Simulation summary

r2SCAN meta-GGA gives Rb₂NaPoO₆H₃ [R3] (ISPIN = 1) an average volume per atom of 14 Å3/atom.